{"compound": "Au₂In₂Sb", "space_group": "P3̄m1", "system": "uniaxial strain ε = -3% along [112̄0]", "method": "r²SCAN", "remark": "without LO-TO splitting", "ω_max(Γ) [cm-1]": 142}
{"compound": "Cs₂SrI₃Cl", "space_group": "Immm", "method": "r2SCAN+D4", "remark": "without LO-TO splitting", "ω_max(Γ) [cm-1]": 252}
{"compound": "Mn2CoSn", "space_group": "F-43m", "system": "-1.2% uniaxial strain along [111]", "method": "GGA-PBEsol", "remark": "doubtful; without LO-TO splitting", "ω_max(Γ) [cm-1]": 254}
{"compound": "CsKRb₂Na₄Te₄", "space_group": "I4mm", "method": "r2SCAN+D4", "remark": "without LO-TO splitting", "ω_max(Γ) [cm-1]": 192}
{"compound": "Mg₅SSe₄", "space_group": "I4/mmm", "method": "GGA-PBEsol", "remark": "without LO-TO splitting", "ω_max(Γ) [cm-1]": 317}
{"compound": "CsLiZrF₆", "space_group": "P312", "method": "PET-MAD-S 1.6 (machine-learned potential)", "remark": "without LO-TO splitting", "ω_max(Γ) [cm-1]": 570}
{"compound": "B₃P₂Sb", "space_group": "P3m1", "method": "r²SCAN", "remark": "without LO-TO splitting", "ω_max(Γ) [cm-1]": 806}
{"compound": "ZnAsS₃", "space_group": "C2/m", "system": "in the unit cell of ZnPS₃", "method": "HSE06+D3(BJ)", "remark": "without LO-TO splitting", "ω_max(Γ) [cm-1]": 468}